Compound & Space group & Case & Theory & Computed E$_{gap}$ [eV] \\
\hline
monoclinic Pb$_{4}$O$_{2}$SBr$_{2}$(010) slab & C2/m, No. 12 & 6.1 Å thick & LDA & 1.5 \\
Zn4Al3 & P63/m & (0001) surface, 9.2 Å film & HSEsol & 0.0 \\